Computed values

LiI (space group #225) by WC → theoretical band gap 4.31 eV; vs observed: band gap 6.1 eV (rock salt, mostly low-temperature values)
CdZn4S5 (space group I-4m2) by Stillinger-Weber (force field) → bulk modulus 75 GPa
MgGeP2 (space group #33) by PET-OMat-S (machine-learned potential) → volume 22.6 Å³/atom
Mg3Mn4O7 (space group #71), (100) in-plane biaxial strain of -3.6%, no out-of-plane cell relaxation by rigid-ion Morse (force field) → energy relative to the unstrained cell 31.72 meV/atom, mean in-plane stress, positive in tension -14.95 GPa